Calculated properties

formula & space group & system & functional & result \\
\hline
triclinic Zr$_{15}$AuBi$_{16}$O$_{56}$ & P1 & - & r²SCAN & V/N 14.9 A^3/atom \\
monoclinic Al$_3$GaO$_6$ & Pc & (100) slab & r²SCAN & surface energy per unit area 1.82 J m⁻² \\